Fe2Se3 [Imm2, no. 44] | r²SCAN | net magnetic moment μ: 0.00 Bohr magnetons per atom
Cs2CdCoO4 [P21/m, no. 11] | r2SCAN+U | site magnetic moment (max.): 2.93 Bohr magnetons | net magnetization: 0.00 T | energy by which FM order is favored over the best competing order: -34 meV per magnetic atom